Computed values

At the DFT (PBE) level, NaAlGe [P4/nmm] shows a bulk modulus K of 37 GPa.
According to r2SCAN+rVV10, DyWO4Cl [C2/m, No. 12] (remark: 4f levels left out) has a theoretical smallest direct band-gap energy Eg,dir of 3.97 eV.